DFT results

free-standing (100) slab of tetragonal (P42/nmc) Hf0.5Zr0.5O2 with 8 cation layers, indexed with a = 3.6 Å, b = 3.6 Å, c = 5.2 Å, alternating Hf/Zr layers, coverage of 1 HCl per 37 Å² surface cell on each side | LDA on r²SCAN+rVV10 geometries (remark: not checked against measurements; sensitive to the arrangement of H) | absolute value of the vacuum-level discontinuity across the film 0.00 eV
a free-standing (110) film of 4 cation layers cut from rutile (P42/mnm) SnO2, 2×1 cell, with 4 HF taken up on each face per 43 Å² cell | r²SCAN+rVV10 (remark: not checked against measurements; some molecules are loosely bound and turn easily; sensitive to the arrangement of H) | absolute value of the vacuum-level discontinuity across the film 0.00 eV | change in ionization potential relative to the bare film (from the bulk VBM, averaged over both surfaces) 0.57 eV